Simulation summary

We ran ωB97M-V/SMD//B3LYP-D4 with no outer waters on the [Zn(C$_{3}$H$_{3}$NS)(H$_{2}$O)$_{5}$]2+ cation in aqueous media (octahedral, singlet, ligand bound by 1 ring N; ligand, in any protonation state: thiazole) and found that its WBI(Zn–N_ring) is 0.16, its lowest Zn–H2O bond order (Wiberg) is 0.10 and its maximum Zn–OH₂ Wiberg bond index is 0.11. We ran ωB97M-V/SMD//B3LYP-D4 with no outer waters on aqueous-phase [Zn(C$_{2}$H$_{2}$N$_{3}$)(H$_{2}$O)$_{5}$]+ (octahedral, singlet, ligand bound by 1 ring N; ligand, in any protonation state: 1,2,3-triazole) and found that its WBI(Zn–N_ring) is 0.19, its lowest Zn–H2O bond order (Wiberg) is 0.09 and its maximum Zn–OH₂ Wiberg bond index is 0.12. When aqueous-phase [Zn(CH$_{2}$N$_{5}$)(H$_{2}$O)$_{5}$]+ (octahedral, singlet, ligand bound by 1 ring N; ligand, in any protonation state: 5-aminotetrazolate) is calculated with ωB97M-V/SMD//B3LYP-D4 with no outer waters, the WBI(Zn–N_ring) is 0.18, the lowest Zn–H2O bond order (Wiberg) is 0.09 and the maximum Zn–OH₂ Wiberg bond index is 0.12.